Calculated properties

O vacancy close to the o-HfO$_{2}$(100)/a-Al$_{2}$O$_{3}$ heterointerface, 1.0 Å from interface 2 in a-Al$_{2}$O$_{3}$, coordinated by 2 Al and 1 Hf by HISS (remark: one site in one model; a lower structure may be missing; the same calculation in HSE06 missed its lab check) -> defect effective U parameter centered on charge state +1 0.46 eV
Zn on Si's site near the interface of amorphous SiO2 on amorphous InGaZnO4, 0.5 Å into the amorphous SiO2 from interface 2, at a site bonded to 4 O by TASK (remark: one site in one model; includes a wider rearrangement of the stack; involves a charge at which the stack's own anions bond to each other; not converged with the cell's size; the same calculation in HSE06 missed its lab check) -> defect effective U parameter centered on charge state -1 0.68 eV